With PBEsol, we obtain for the band of the Si-O stretch of OH bonded to Si (mixed with the motion of the slab's own bonds; the 2nd highest in wavenumber of 3 such; 3 modes per cell) at the reacting site after the step O-H* + O-Ru(C5H5)* → (O)2Ru* + CpH (earlier: RuCp2 binds at O-H and loses Cp as CpH) on amorphous SiO2 surface model (OH coverage = 4.1 nm⁻²) (A_cell = 1.5 nm²) (remark: one small patch, and a learned potential made the glass; the product may have lower forms) an average length of the bonds undergoing the stretching vibration of 1.631 Å.